{"formula": "diamond cubic Si", "case": "substitutional In impurity next to H in an interstitial position, defect charge 0, near-Cs geometry, strictly C1", "xc": "HSE06 at r2SCAN's lattice", "H–Si bond length at the defect (64-site supercell, single k-point) [Å]": 1.490}
{"formula": "ZrNi₄Zn", "sg": "F4̄3m", "case": "geometry optimized at the r²SCAN level", "xc": "r2SCAN+SOC + Boltzmann transport with a constant mean free path", "remark": "the same calculation in r2SCAN missed its lab check", "low-field ordinary Hall constant at 295 K (positive if hole-like) [×10⁻¹⁰ m³/C]": 2.88}
{"formula": "loss of one H atom from adsorbed SiH₄ to the Mo(110) surface, leaving SiH₃* and H*, at a (CH₃)₃CN precoverage of 2.9 per nm²", "case": "cell cross-section 1.75 nm^2", "xc": "rev-vdW-DF2", "remark": "this method missed its lab check on clean surfaces' barriers", "apparent activation energy relative to the gas-phase reactant [eV]": -2.12}
{"formula": "the reaction AlH(CH3)2Cl* + ScCl2* → AlH(CH3)Cl* + Sc(CH3)Cl2* on Al/Sc-terminated Al3Sc(111)", "xc": "r2SCAN+rVV10//rev-vdW-DF2", "remark": "the same calculation in rev-vdW-DF2 missed its lab check; the saddle is only one stage's, and another may be higher; the barrier may be too low, as DFT didn't follow the whole path; DFT didn't follow the whole path", "activation energy E_a (reference: reactants adsorbed separately) [eV]": 0.39}
{"formula": "gaseous BiPh3", "case": "name: triphenylbismuth", "xc": "ωB97M-V//ωB97X-D3(BJ)", "remark": "not checked against measurements", "vertical ionization energy [eV]": 8.12, "adiabatic ionization energy [eV]": 7.65}
{"formula": "Si-terminated HfSi(210) (lattice constants b < c < a) with adsorbed CH₃NCH", "xc": "rev-vdW-DF2", "net QTAIM charge on the adsorbate [e]": -1.40, "adsorbate-induced work function change, one adsorbate per 1.07 nm² [eV]": -0.35, "ω_max of the adsorbate (harmonic) [cm^-1]": 2993}
{"formula": "clean CoSi₂(111) surface with Si–Co–Si trilayer termination", "case": "C atom (in C4H10AlO; bonded to H, O and 2 C) of reacted AlMe2(OiPr) (split into C4H10AlO (on Co and Si) and CH3 (on Si)), 0.91 nm⁻² coverage", "xc": "r2SCAN ΔSCF on r2SCAN+rVV10 geometries", "remark": "its lab check passed, but had no case like this; other products may be lower", "C 1s core-electron binding energy (CEBE) from E_F on a scale anchored to one measured line [eV]": 286.46}
{"formula": "a-Al₂O₃ (7.2 OH/nm²)", "case": "tricarbonyl(trimethylenemethane)ruthenium adsorbed on a full inhibitor layer of ethanol (bound by EtOH + OH* → C2H5O* + H2O; 5.4 per nm²), less one molecule per cell,, simulation cell cross-section 1.11 nm²", "xc": "rev-vdW-DF2//r2SCAN+rVV10", "remark": "not checked against measurements; one patch of a glass that a learned potential made; the slab has a lower form", "adsorption energy for molecular (undissociated) adsorption, negative if favorable [eV]": -0.66}
{"formula": "Ta", "sg": "Im3̄m", "case": "Al-vacancy complex, at the lowest point of the migration energy curve", "xc": "PBEsol", "remark": "a rival form or path lies close; this method missed its lab check", "Ω_rel [Å^3]": -10.3}
{"formula": "Bi-doped Ge (Fd-3m, 8.1×10²⁰ cm⁻³, 1.85 at.% substitutional Bi)", "case": "periodic array of neutral dopants, at the undoped r2SCAN lattice, conduction band edge taken at L", "xc": "r2SCAN", "remark": "not checked against measurements", "change in the Fermi level's height above the CBM on including SOC (rigid bands of the undoped host filled with as many electrons) [eV]": 0.000}
{"formula": "vacuum-separated HfO₂ (101) slab containing 8 cation planes and constructed from the non-centrosymmetric orthorhombic structure (space group Pca2_1)", "case": "polar direction [001], HCl taken up on top and bottom (3 each per 36 Å² cell), faces identified by the polarization of the freshly cut slab", "xc": "r2SCAN+rVV10", "remark": "not checked against measurements; the film left that phase as it relaxed, and what it became depends on the search", "mean metal–OH distance for OH bonded to 2 metal atoms at the negative polar face [Å]": 2.09, "average Bader charge of OH coordinated to 2 cations on the negatively polarized surface [e]": -0.67, "average bond length of H₂O coordinated to 1 cation on the negatively polarized surface [Å]": 2.20, "Bader charge averaged over H₂O species bonded to 1 cation at the surface with negative bound charge [e]": 0.01}
{"formula": "loss of Cl⁻ from gaseous Si₃Cl₈⁻ to give SiCl₃SiCl₂SiCl₂", "case": "parent molecule: octachlorotrisilane", "xc": "ωB97M-V//ωB97X-D3(BJ)", "remark": "not checked against measurements", "dissociation energy D_0 [eV]": 2.60}
{"formula": "ZnCl2 adsorbed on bare amorphous InGaZnO4", "case": "coverage 0.86 per nm², intact", "xc": "rev-vdW-DF2//r2SCAN+rVV10", "remark": "not checked against measurements; one small patch, and a learned potential made the glass", "energy of adsorption, negative when adsorption is favorable [eV]": -2.39}
{"formula": "AlF/RhAl(110), Al/Rh-terminated surface", "case": "cell cross-section 1.01 nm^2", "xc": "optB88-vdW//rev-vdW-DF2", "remark": "not checked against measurements; the surface itself rearranges", "average adsorption energy per adsorbate at a coverage of 8.9 nm⁻² (negative if bound) [eV]": -2.71}
{"formula": "polar orthorhombic (space group No. 29) ZrO₂ co-substituted with La (3.12% of cation sites) and Gd (3.12% of cation sites) plus compensating O-site vacancies (1.56% of O sites)", "case": "zero external stress, one Zr₃₀LaGdO₆₃ SQS supercell, one domain, index 1 for the long axis and 3 for the polar axis, pointing along P relative to fluorite", "xc": "PBEsol", "remark": "not checked against measurements", "stiffness coefficient C44 [GPa]": 77, "stiffness coefficient C55 [GPa]": 76, "stiffness coefficient C66 [GPa]": 106}
{"formula": "SOCl₂ on Ru(0001) bearing a (2×2) quarter layer of O at hcp sites", "case": "molecular adsorption, coverage 0.99 nm⁻²", "xc": "vdW-DF2", "remark": "at best metastable, as a reacted form is lower in r2SCAN+rVV10", "shortest bond from adsorbate O to surface Ru [Å]": 2.33}